First-principles data

the gas-phase dissociative electron attachment e⁻ + TaH4 → TaH3 + H⁻ by PBE0-D3(BJ)//ωB97X-D3(BJ) (remark: not checked against measurements) => 0 K thermochemical limit for the reaction 2.32 eV
gas-phase dissociative electron attachment e⁻ + CH2FCF2 → CH2=CF2 + F⁻, parent molecule: 1,1,2-trifluoroethyl radical by ωB97M-V//ωB97X-D3(BJ) (remark: not checked against measurements) => 0 K thermochemical limit for the reaction -1.38 eV
reaction SnF2(NH2)(g) + e⁻ → SnF(NH2)(g) + F⁻(g) by ωB97M-V//ωB97X-D3(BJ) (remark: not checked against measurements) => 0 K thermochemical limit for the reaction -0.43 eV
gas-phase dissociative electron attachment e⁻ + PH2(iPr) → PH2 + iPr⁻ by B2GP-PLYP-D3(BJ)//ωB97X-D3(BJ) (remark: not checked against measurements) => 0 K thermochemical limit for the reaction 3.09 eV
ion-pair process e⁻ + FeI(CO)2 → [FeI(CO)]⁻ + [CO]⁺ + e⁻ (gas phase) by PBE0-D3(BJ)//ωB97X-D3(BJ) (remark: not checked against measurements) => 0 K thermochemical limit for the reaction 13.42 eV
gas-phase dissociative electron attachment e⁻ + GeH(OMe)2 → GeH(OMe) + OCH3⁻ by PBE0-D3(BJ)//ωB97X-D3(BJ) (remark: not checked against measurements) => 0 K thermochemical limit for the reaction 0.70 eV
gas-phase dissociative electron attachment e⁻ + SnCpMe3 → SnMe3 + Cp⁻ by B2GP-PLYP-D3(BJ)//ωB97X-D3(BJ) (remark: not checked against measurements) => 0 K thermochemical limit for the reaction 0.73 eV
gas-phase reaction e + TaHCl2 → TaHCl + Cl⁺ + 2e by PBE0-D3(BJ)//ωB97X-D3(BJ) (remark: not checked against measurements; a ground state's spin is unsure) => 0 K thermochemical limit for the reaction 18.21 eV
dissociative electron capture by gaseous SiFCl3 to give SiFCl2⁻ and atomic chlorine by PBE0-D3(BJ)//ωB97X-D3(BJ) (remark: not checked against measurements) => 0 K thermochemical limit for the reaction 2.01 eV
gas-phase dissociative ionization e⁻ + OsCp → Os⁺ + Cp + 2 e⁻ by ωB97M-V//ωB97X-D3(BJ) (remark: not checked against measurements; a structure keeps a stray imaginary mode) => 0 K thermochemical limit for the reaction 11.59 eV
reaction VBr2(g) + e⁻ → VBr⁺(g) + Br(g) + 2e⁻ by PBE0-D3(BJ)//ωB97X-D3(BJ) (remark: not checked against measurements) => 0 K thermochemical limit for the reaction 11.50 eV
dissociative electron capture by gaseous CF3CH2CHF2 to give CF3CH2CHF⁻ and atomic fluorine, parent molecule: 1,1,1,3,3-pentafluoropropane by PBE0-D3(BJ)//ωB97X-D3(BJ) (remark: not checked against measurements) => 0 K thermochemical limit for the reaction 4.38 eV